Computed values

## tetragonal Cu2GaITe2 (I-4m2)
r2SCANh results
net moment: 0.0 μB/atom

## CoO(OH) (Pmn21)
r2SCAN+rVV10 results
energy of formation: -1.3 eV/atom

## rhombohedral AsBa2 (R-3m)
r2SCAN+rVV10 results
density: 3.69 g/cm³

## monoclinic Ac4Cu3IrO12 (C2/m)
DFT-r2SCAN results
energy of formation: -2.3 eV/atom

## hexagonal Ni3Sc2Si (P63/mmc)
DFT-PBE results
energy of formation: -0.7 eV/atom

## tetragonal Au4LaNaO8 (I-4)
DFT-HSE06 results
computed least direct gap: 3.25 eV

## tetragonal Br6K2Mn (I4/m)
r2SCAN+rVV10 results
net moment: 0.0 μB/atom

## orthorhombic ILaTe (Pnma)
DFT-HSE06 results
computed band gap: 2.2 eV